With GGA-PBEsol, we obtain for LaNiRuGe2 in I-4m2, tetragonal a ΔEf of -0.67 eV per atom.

Calculations on BiTeF in P63mc, hexagonal ((0001) in-plane biaxial strain of +2%) with r²SCAN yield a computed Eg (direct) of 1.612 eV.

With HSE, we obtain for TiCu3 in Pm-3m, cubic (remark: doubtful) a maximum phonon frequency at Γ (simulation cell) of 245.2 1/cm.

With HLE17, we obtain for Fr2MoOI5 in I4mm (remark: not the ground state) a maximum local spin moment of 1.001 μ_B.

With r²SCAN, we obtain for LaCoNiP2 in I-4m2, tetragonal ((001) in-plane biaxial strain of -1%) a D(E) averaged from about 0.2 eV below to about 0.2 eV above EF of 0.432 states/eV per atom, a near-EF spin polarization of 15.96 %, a maximum local spin moment of 1.149 μ_B, an elastic strain energy of 1.683 meV/atom and a mean in-plane normal stress in the tension-positive convention of -1.771 GPa.

With vdW-DF2, we obtain for CoSiN2 in P63/mmc a mean atomic volume of 10.5 Å³/atom.

Calculations on SbTlF6 in R-3 with SevenNet-l3i5 (machine-learned potential) yield a compression modulus of 4 GPa.

With PET-OMAD-S (machine-learned potential), we obtain for Ru2AlGa in P4/mmm, tetragonal a G_VRH of 94.64 GPa, a polycrystalline Young's modulus (Hill) of 246.4 GPa, a maximum phonon frequency at Γ (simulation cell) of 344.8 1/cm, an alloy formation enthalpy from the Pm-3m parent compounds RuAl and RuGa of -4.975 meV/atom, a polycrystalline Poisson's ratio ν (Hill average) of 0.302 and a polycrystalline P-wave velocity of 5.963 km/s.

Calculations on PbSnSSe in P2/m, monoclinic with GAM yield a G_VRH of 25.95 GPa, a polycrystalline Young's modulus (Hill) of 64.43 GPa, a polycrystalline Poisson's ratio ν (Hill average) of 0.241, a polycrystalline P-wave velocity of 3.531 km/s and a vt (polycrystal) of 2.062 km/s.

Calculations on Na2Li2BaP2 in R-3m, rhombohedral with PET-MAD-S 1.6 (machine-learned potential) yield a G_VRH of 29.06 GPa, a polycrystalline Young's modulus (Hill) of 68.43 GPa, a single-crystal elastic constant C11 of 80.45 GPa, a single-crystal elastic constant C12 of 16.92 GPa, a single-crystal elastic constant C13 of 13.36 GPa and a single-crystal elastic constant C33 of 70.91 GPa.

With PET-MAD-S 1.6 (machine-learned potential), we obtain for Cs2Li3At5 in C2/m, monoclinic (remark: doubtful: it relaxed to a cell whose proportions differ from the given one's by over 8%) a mean atomic volume of 44.4 Å³/atom.

With HSE12s, we obtain for InBSb2 in P-4m2, tetragonal (+2% [100] uniaxial strain) a computed band gap of 0.00 eV.